Calculated properties

m-HfO2, Sc_Hf-Nb_Hf complex, defect charge +1, electron spin 1/2, point symmetry ~C1; PBEsol on HSE06 geometries; total hafnium spin population: -0.04 electrons; total niobium spin population: 0.00 electrons; total oxygen spin population: 1.05 electrons; total scandium spin population: -0.01 electrons